| crystal | space group | system | lab value | theory | result |
|---|---|---|---|---|---|
| C8H3NOS2 | P21/c | - | - | r²SCAN+rVV10 | theoretical band gap 2.87 eV |
| BaCuGe | P213 | - | - | r²SCAN | interband ε2 (0.5 eV) 85; interband ε2 (0.75 eV) 20; interband ε2 (1 eV) 4.3; interband ε2 (1.25 eV) 9.9; interband ε2 (1.5 eV) 19; interband ε2 (2 eV) 16 |
| Tl₂Te₃ (dithallium tritelluride) | Cc | - | Tl2Te3 (C2/c): band gap = 0.7 eV | r²SCAN+rVV10 | theoretical band gap 0.51 eV |
| YAg3 | I4/mmm | - | - | r²SCAN | absorption of a small sphere in water (400 to 700 nm) 32 μm²/μm³; absorption of a small sphere in water (700 to 1350 nm) 6.0 μm²/μm³ |
| GdKO₂ | R3̄m | Mössbauer hyperfine parameters of 155Gd | - | r²SCAN | isomer shift against a source in SmPd3 (Gd) 0.50 mm/s; quadrupole coupling (Gd) 7.79 mm/s; field gradient Vzz (Gd) 17.7 ×10²¹ V/m²; field gradient's asymmetry (Gd) 0.00 |
| Ba₂V₂O₇ (barium divanadate) | C2/m | - | - | r²SCAN | volume 18.4 Å³ per atom |
| Ba2InBi2 | Cmc21 | - | - | r²SCAN+rVV10 | electrons per atom (filled shells, Ba 5p) 6.0; band centre from the Fermi level (filled shells, Ba 5p) -14.49 eV; electrons per atom (filled shells, In 5s) 1.4; band centre from the Fermi level (filled shells, In 5s) -5.40 eV; electrons per atom (filled shells, In 5p) 2.0; electrons per atom (filled shells, Bi 6s) 1.8 |
| Ca₈In₂Pt | C2/m | - | - | r²SCAN | mean Bader charge (Ca) 1.20 e; mean Bader charge (Pt) -3.58 e; mean Bader charge (In) -3.00 e |
| CoNi₂Se₄ | Cm | - | - | r²SCAN | volume 16.8 Å³ per atom |
| Pt₂Si₂Th | P4/nmm | - | - | r²SCAN | mean Bader basin volume (Th) 20.8 Å³; mean Bader basin volume (Pt) 22.5 Å³; mean Bader basin volume (Si) 11.9 Å³ |
| InPd₉Ti₂ | P4/mmm | - | - | r²SCAN | volume 15.2 Å³ per atom |
| C₁₇H₁₆N₂ | I4₁ | - | - | r²SCAN+rVV10 | electrons per atom (filled shells, C 2p) 2.9; band centre from the valence band top (filled shells, C 2p) -4.20 eV; electrons per atom (filled shells, H 1s) 0.7; band centre from the valence band top (filled shells, H 1s) -4.82 eV; electrons per atom (filled shells, N 2p) 3.6; band centre from the valence band top (filled shells, N 2p) -2.66 eV |
| Pu₂Se₃ (plutonium(III) selenide) | Pnma | - | - | HSE | theoretical least direct gap 0.45 eV |
| C7H3Cl2N | C2/m | - | - | r²SCAN+rVV10 | nearest neighbours (C–H) 1.08 Å; nearest neighbours (C–N) 1.16 Å; nearest neighbours (C–C) 1.38 Å; nearest neighbours (C–Cl) 1.72 Å |
| AsLa₄P₂S | Imma | - | - | r²SCAN+rVV10 | mean interband ε2 from 800 to 2500 nm 0.57 |
| CuRbS₃Ti | P2₁/m | - | - | r²SCAN | hole mass (along b) 0.48 m_e; hole mass (along [101]) 1.3 m_e |